Simulation summary

Q: What does HSE give for Sc2RuNi intermetallic (P4/mmm, No. 123)?
A: The volume per atom is 16.0 A^3/atom.

Task: estimate the r²SCAN result for BAl3P2As2 (Cmm2).
Answer: volume per atom 19.2 A^3/atom

Q: What does GGA-PBEsol give for chalcopyrite CdSiAs2 (at 2 GPa)?
A: The volume per atom is 23.1 A^3/atom.

Q: What does Stillinger-Weber (force field) give for CdHg2STe2 (I-4m2, No. 119)?
A: The volume per atom is 30.7 A^3/atom.